## Pb7S3SeTe3 (space group R3m)
DFT-HSE06 results
calculated direct band gap: 0.710 eV

## Li2CuPS4 (space group Pc), on the lattice of Li2CuSbS4
DFT-HSE06 results
calculated direct band gap: 3.424 eV

## Sb6SnTe10 (space group R-3m)
r2SCAN+D3(BJ) results
calculated direct band gap: 0.309 eV

## Ba2La2O5 (space group P21/c), (001) biaxial strain, ε = +0.75%
mBJ results
calculated direct band gap: 4.655 eV

## MgSbTe2I (space group C2/m)
mBEEF results
calculated direct band gap: 1.498 eV

## C22H12S4 (space group P-1), at 3 gigapascals
DFT (LDA) results
calculated direct band gap: 1.401 eV

## ordered Ge0.4Si0.6 (space group Imma)
DFT-HSE06 results
calculated direct band gap: 0.994 eV

## hexagonal diamond Si (space group P63/mmc)
HSEsol results
calculated direct band gap: 1.657 eV
lab value: Si (Fd-3m): smallest direct gap = 3.4 eV (298 K, at Γ)

## CdHgMgSe4Zn (space group Pmm2)
DD-RSH-CAM results
calculated direct band gap: 1.733 eV

## O2Sr (space group I4/mmm), at 3 gigapascals
DFT-HSE06 results
calculated direct band gap: 4.586 eV

## La2Mo4O15 (space group P21/c), (001) biaxial strain, ε = -0.5%
DFT-PBEsol results
calculated direct band gap: 3.216 eV

## Cu2NbO6V (space group R3), -4.5% strain along [0001], no Poisson relaxation
r2SCAN0 results
calculated direct band gap: 2.354 eV

## HgLiRbSe2 (space group I-4m2)
DFT (LDA) results
calculated direct band gap: 0.604 eV

## NaLiV2Se3S (space group C2/m), +3% biaxial strain in the (001) plane, other dimensions held
GW (G0W0 from HSE06) results
calculated direct band gap: 1.069 eV

## Pb4Se2SnTe3 (space group R3m)
DFT-HSE06 results
calculated direct band gap: 0.736 eV

## B2InN4Sc (space group P3m1), at the lattice parameters of InAlB2N4
DFT-HSE06 results
calculated direct band gap: 2.732 eV
median optical transition energy E_med: 9.071 eV